DFT results

ωB97X-D3(BJ) gives gaseous Se(OiPr)2⁻ (doublet, anion of: diisopropoxoselenium) a Se(center)–O(ligand) distance of 1.992 Å and an angle subtended at Se by two O atoms of 163 degrees.
HSE06 gives a B_Si-C_i pair in 4H-SiC in P63mc (lowest-energy configuration for each charge state) (remark: its two charges lie on unlike sites or axes; not checked against measurements) a (+1/0) charge transition level above the VBM at -1.5% hydrostatic volume change of 1.758 eV, a (+1/0) charge transition level above the VBM at +1.5% hydrostatic volume change of 1.727 eV, an ε(+1/0) − E_VBM at -2% biaxial (001) strain of 1.635 eV, an ε(+1/0) − E_VBM at +2% biaxial (001) strain of 1.649 eV, a thermodynamic transition level (+1/0) relative to the valence band maximum, uniaxial stress along [100] giving -1% strain, energetically preferred orientation of 1.669 eV and a thermodynamic transition level (+1/0) relative to the valence band maximum, uniaxial stress along [100] giving +1% strain, energetically preferred orientation of 1.707 eV.
HSE06 (relaxed in HSE06) predicts that O interstitial in amorphous In-Ga-Zn-O (In:Ga:Zn = 3:2:1) (where the defect of charge 0 is a peroxide species, first O coordinated to Ga at 1.88 Å and In at 2.26 Å, second to In at 2.10 and 2.24 Å) (remark: a learned potential made the glass; not checked against measurements, and a related check on crystals missed; the RPA puts such levels lower in energy; one site in one model) has a (2-/0) transition level below the conduction band of 0.90 eV.
TASK on r2SCAN geometries predicts that tantalum-doped α-Ga2O3, R-3c, with Ta substituting for 1.56% of the Ga atoms (6.5×10²⁰ /cm³) (neutral dopant array, unrelaxed cell (undoped r2SCAN lattice), site symmetry 1, SOC off) (remark: not checked against measurements; another form is close in energy, and other methods may prefer it; dopant states pin the Fermi level, so the carrier count is an estimate) has a Fermi level relative to the conduction band minimum in the rigid-band model of the undoped host with the same number of electrons of 0.748 eV and a rigid-band density of states at the Fermi level of the undoped host at the same electron concentration of 1.3e+21 per eV per cm³.
HSE06 gives a Cl_O-Y_Al pair in α-Al2O3 (defect charge 0, electron spin 1/2, point symmetry ~C1) (remark: this charge is never the stable one) a spin population summed over all Al atoms of 0.11 electrons, a spin population summed over all Cl atoms of 0.09 electrons, a spin population summed over all O atoms of 0.31 electrons and a spin population summed over all Y atoms of 0.49 electrons.
HSE06 gives Be on Al's site next to Ge on Al's site in wurtzite AlN in P63mc (charge +1, spin 1/2, about C1 symmetry, nucleus: Be with 3 N at 1.70 to 1.77 Å, part of the defect, 2.56 Å from the atom with the most spin) a Np↑ − Np↓ in the atom's PAW sphere of -0.001 electrons.
HSE06 predicts that V_O+H near the interface of the Hf0.5Zr0.5O2/SiO2/Si(001) stack (0.1 Å into the amorphous SiO2 from interface 2, the first interface of SiO2 with Hf0.5Zr0.5O2) (remark: one site in one model; shallow levels aren't counted) has a defect charge stable across the Si bandgap of 1 e.
r2SCAN with semicore states gives an O atom (bonded to 2 In and 1 Ga at 1.79 to 2.14 Å) in amorphous oxide with a metal composition of In:Ga:Zn = 4:1:1 (defect-free quenched configuration #7) (remark: such values missed their lab check; a learned potential made the glass) a ¹⁷O C_Q of 5.40 MHz.
PBEsol on rescaled r2SCAN geometries predicts that the Zn-F pair (Zn on Cu's site and F on Cu's site) in Cu in Fm-3m (108-site supercell) (remark: the same calculation in r2SCAN missed its lab check on indium's pairs in Cu and Ag) has a binding energy of the lowest-energy configuration found (positive = attractive) of 0.099 eV.
RPBE//r2SCAN+rVV10 gives the reaction Co* + 2 F* + 2 Hacac(g) → Co vacancy + Co(acac)2(g) + 2 HF(g) at a top Co atom (originally bonded to 5 F) on CoF2(110) surface (simulation cell with a 1.25 nm² cross-section parallel to the surface) (remark: r2SCAN+rVV10 missed its lab check on which materials etch; another spin state is close in energy; its electronic state is in doubt) a ΔE_rxn per atom removed (overall reaction) of 0.90 eV.
r2SCAN+rVV10 predicts that a single indium adatom on the germanium (100)-(2×1) surface with one hydrogen atom bonded to every dimer atom (remark: may depend on the cell and k-mesh) has a shortest interatomic distance to H at the top of the lowest hopping barrier of 2.77 Å, a height above the topmost atom of the clean surface at the saddle point of the lowest-barrier hop of -0.95 Å, a QTAIM (Bader) charge at the saddle point of the lowest-barrier hop of 0.53 e and an absolute value of the Hirshfeld-projected spin moment on the adatom, easiest-hop TS of 0.00 μB.
PBEsol ΔSCF on r2SCAN+rVV10 geometries predicts that an N atom (bonded to 2 N, and to Ti of the surface) of intact adsorbed benzotriazole on hydroxyl-covered anatase TiO2(001) with a terminal OH density of 4.7 × 10¹⁴ cm⁻² (surface concentration Γ = 0.78 nm⁻²) (remark: not checked against measurements; the real surface's full reconstruction is left out) has a core-level N 1s binding-energy shift (relative to N bonded to 2 N in gaseous benzotriazole) of 0.21 eV.
RPBE//rev-vdW-DF2 gives the reaction MoCp2Cl2(g) + SiH4(g) → Mo(s) + 2 CpH(g) + SiCl2(g) + H2(g) (remark: this method missed its lab check, putting depositions too far uphill) a reaction energy from total electronic energies of 0.36 eV, a free energy of reaction, ΔGr, at 200 °C and a partial pressure of 1 bar for each gas of -1.30 eV, a free energy of reaction, ΔGr, at 300 °C and a partial pressure of 1 bar for each gas of -1.63 eV and a free energy of reaction, ΔGr, at 400 °C and a partial pressure of 1 bar for each gas of -1.96 eV.
RPBE//r2SCAN+rVV10 gives the etch step (*O)2SiF2 + CF3(g) → (*O)SiF2• + *OCF3 (CF3• breaking the Si-O back bond, from the O side; once the site has reacted with 1 HF) on amorphous SiO2 film surface carrying 4.1 fluorine atoms per nm² (1.45 nm² cell, Si site starting with 1.56 and 1.57 Å bonds to F and 1.60 and 1.60 Å bonds to O) (remark: r2SCAN+rVV10 missed its lab check on barriers; a structure isn't fully relaxed; one patch of a glass that a learned potential made; one site of one small amorphous model; semilocal DFT tends to lower or remove radicals' barriers; the surface is metastable, as it has a lower form) an ETS − E_separated reactants of 3.94 eV.
LAK on r2SCAN geometries gives an O atom (of a hydroxyl; neighbours Zn at 2.04 Å (which has 5 O), Ga at 2.10 Å (5 O), Zn at 2.15 Å (5 O); H at 0.973 Å; 0.97 Å from the defect) at interstitial H (charge -1; as a hydroxyl; nearest metals Zn at 2.5 Å, Ga at 2.5 Å, Zn at 2.6 Å, Ga at 2.7 Å and Zn at 2.8 Å) in amorphous oxide with a metal composition of In:Ga:Zn = 1:1:2 (remark: such values missed their lab check; a learned potential made the glass; metals trap two of the electrons, and in HSE06 such forms are almost never as stable as charge +1; includes a lasting rearrangement of the glass) a ¹⁷O C_Q of -6.10 MHz and an EFG asymmetry parameter η of 0.42.
HSE06 gives a S_O-W_Hf pair in monoclinic HfO2 in P21/c (charge +1, spin 1/2, on the O site with 4 Hf at a mean 2.20 Å, about C1 symmetry, nucleus: W with 6 O at 1.86 to 2.37 Å and 1 S at 2.27 Å, part of the defect and with the most spin) (remark: transition-metal guests' couplings missed their lab check; the orbital term is left out, and may be large; the isotropic part lacks core polarization; in a test radical the isotropic part was over 25% off the all-electron value) a b(¹⁸³W) (hyperfine tensor with A∥ = a + 2b) of 33.9 MHz.
LAK on r2SCAN geometries predicts that an In atom (bonded to 5 O; 2.65 Å from the defect) at an O vacancy holding two H (charge +2; as one H on metal and a hydroxyl; the missing O was bonded to 3 In; nearest metals In at 1.9 Å, In at 2.3 Å, In at 2.7 Å, Zn at 3.3 Å and Zn at 3.4 Å) in a-In-Zn-O (cation ratio In:Zn = 1:1) (remark: such values missed their lab check, which had only other elements; a learned potential made the glass; includes a lasting rearrangement of the glass) has a quadrupole coupling constant C_Q of ¹¹⁵In of -229 MHz.
ωB97M-V/SMD//B3LYP-D4 gives the first intermediate in the aqueous cleavage of the Ge-Ge bond of Ge(GeH3)(OH)2-GeH3 (a cluster model of germanium) by HF (4 further explicit waters, etchant at 1 mol/L, associative path; at this point: adduct) a bond order (Wiberg) of the Ge–Ge linkage to the departing fragment of 0.93, a q_IAO(central Ge) of 0.94 e, a partial charge on the leaving germanium from intrinsic atomic orbital analysis of 0.25 e and a WBI of the newly formed Ge–F bond of 0.29.
r²SCAN predicts that Y diffusion via vacancies in hexagonal MoC in P-6m2 (occupying the Mo lattice site, associated with a missing Mo atom) (remark: not checked against measurements) has a solute–vacancy binding enthalpy at 0 K (positive when the pair is bound) of 1.23 eV.
PBEsol gives interstitial Mo diffusion in GaN (path: the lowest for long-range travel within one plane, charge +2) (remark: not checked against measurements) a migration energy ΔEm of 1.28 eV.
r2SCAN+rVV10 on r2SCAN geometries gives the recoil ejection of I from the surface of H-terminated Si(100)-(2×1) (initially one H per dimer atom) with 5.1 H atoms per nm² replaced by I (outermost I atom with 1 I-Si bond to the surface, recoil along the outward surface normal, 1.18 nm² cell, 0 K) (remark: the same calculation in r2SCAN missed its lab check on differences between elements' cohesive energies) an E_removal (neutral I to infinite separation, unrelaxed) of 3.11 eV.
transition-state theory on r2SCAN-D4//PBE0-D3(BJ) predicts that the gas-phase reaction TaMe5 + H2S → TaMe4(SH) + CH4 (remark: not checked against measurements; the barrier from the reactants' complex may be much higher) has a base-10 logarithm of the per-molecule reaction rate in s⁻¹ at 200 °C and p(co-reactant) = 100 Pa of -0.9, a base-10 logarithm of the per-molecule reaction rate in s⁻¹ at 300 °C and p(co-reactant) = 100 Pa of -0.5 and a base-10 logarithm of the per-molecule reaction rate in s⁻¹ at 400 °C and p(co-reactant) = 100 Pa of -0.1.
rev-vdW-DF2 predicts that a bilayer of SnSSe (S-Sn-Se from the bottom) on PtSe2 in AbC BcA stacking (sites lettered from the bottom, anions in capitals, strained to a common lattice) (remark: not checked against measurements) has a potential step (top vacuum minus bottom vacuum) of 226.6 mV, an interlayer C-mode frequency (rigid-layer approximation) of 17.2 cm⁻¹ and a layer-breathing mode (LBM) frequency for rigid layers of 29.8 cm⁻¹.
HSE06 gives interstitial oxygen near the interface between amorphous Al2O3 and the underlying amorphous InGaZnO4 (0.5 Å from interface 2 on the a-InGaZnO4 side, q = +2: 1 O + 1 Zn neighbours, q = -2: 1 Al + 2 In + 1 Zn neighbours) (remark: one site in one model; its depth differs with its charge) a net spin magnetic moment in charge state -2 of 0.00 μB, an O–Al bond length, the shortest bond of the O atom, in charge state -2 of 1.900 Å and an IAO-based partial atomic charge on O at total charge -2 of -0.98 e.
RPBE//r2SCAN+rVV10 predicts that the etch step (*N)2(*NH)SiCl + HF(g) → (*N)(*NH)SiClF + *NH (HF breaking the Si-N back bond (to *N)) on β-Si3N4(0001) with Cl and NH coverages of 6.0 and 6.0 nm⁻² (computational cell spanning 1.50 nm² in the surface plane) (remark: r2SCAN+rVV10 missed its lab check on barriers; a higher saddle may lie on the way) has an activation barrier relative to the adsorbed reactants of 2.12 eV, an energy of the transition state with respect to the infinitely separated reactants of 2.10 eV and an Ea,rev of 1.71 eV.
r2SCAN+rVV10 predicts that an I atom (bonded to Si, and to Co of the surface) of intact adsorbed SiI4 on adsorbate-free (111) surface of CoSi2 with Si/Co/Si as its top three atomic layers (surface concentration Γ = 0.91 nm⁻²) (remark: at best metastable, as a reacted form is lower) has a r(I-Si) of 2.60 Å, an I–Co bond length to the surface of 2.71 Å and a vertical position with respect to the top non-H surface atom prior to adsorption of 2.3 Å.
PBEsol gives randomly placed Cu atoms on Al sites in Al in Fm-3m (12.0 per 100 lattice sites) an rms displacement u_rms of atoms from their lattice sites of 0.08 Å and a max. principal strain vs. ideal crystal of equal volume, any cell, ±2 % points of 1.5 %.
HSE06 gives V_As near the interface of Al2O3 with cation-terminated In0.5Ga0.5As(001) (In0.5Ga0.5As side of interface 1 (upper cation-terminated (001) face, against Al2O3), 2.0 Å deep, coordinated by 2 Ga + 2 In) (remark: one site in one model; one charge is only metastable; includes a wider rearrangement of the stack; this method missed its lab check) a (+1/-1) charge transition level above the VBM of In0.5Ga0.5As of 0.63 eV, an E_CBM(In0.5Ga0.5As) − ε(+1/-1) of -0.11 eV, a (+1/-1) charge transition level above the VBM of amorphous Al2O3 of 3.00 eV, a (+1/-1) charge transition level below the CBM of amorphous Al2O3 of 2.43 eV, a (0/-1) charge transition level above the VBM of In0.5Ga0.5As of 0.55 eV and an E_CBM(In0.5Ga0.5As) − ε(0/-1) of -0.03 eV.
DD-PBE0 on r2SCAN geometries gives one excess Rh atom in amorphous carbon hydrogenated to 36 at.% H (mean of per-cell minimum-energy sites) (remark: not checked against measurements; the glass is a bond-switching model) a (0/1+) donor level above the valence band of 0.71 eV and a (1-/0) acceptor level above the valence band of 2.86 eV.
ωB97M-V/C-PCM//B3LYP-D4 predicts that aqueous-phase B–O hydrolysis of the borosilicate glass model B(OH)2–OSi(OH)3 with H3O⁺ as the acid (1 M etchant, 4 more waters treated explicitly, associative channel) (remark: this method missed its lab check; the change with temperature is unreliable; probably too high, as the hydronium must stay beside the bond) has a log10 of the pseudo-first-order Eyring rate constant per bond in s⁻¹ at 80 °C and 1 mol/L etchant of 0.6 and a log10 of the pseudo-first-order Eyring rate constant per bond in s⁻¹ at 160 °C and 1 mol/L etchant of 0.9.
rev-vdW-DF2 with spin-orbit coupling predicts that a bilayer of ZrSSe (S-Zr-Se from the bottom) in AbC AcB stacking (stacking listed bottom to top, anions in uppercase) (remark: not checked against measurements) has a calculated energy band gap of 0.47 eV.
r2SCAN+rVV10 gives a single Sn adatom on monolayer 1T-ZrS2 (remark: may depend on the cell and k-mesh) a shortest interatomic distance to S at the top of the lowest hopping barrier of 2.52 Å, a height above the topmost atom of the clean surface at the saddle point of the lowest-barrier hop of 1.64 Å, a QTAIM (Bader) charge at the saddle point of the lowest-barrier hop of 1.10 e and an absolute value of the Hirshfeld-projected spin moment on the adatom, easiest-hop TS of 0.00 μB.